Simulation summary

Calculations on ZrRuSi [P2_1/m] with r2SCAN+SOC (remark: doubtful: it includes the strain energy of another functional's geometry) yield an energy relative to the P-62m structure of 61.21 meV/atom.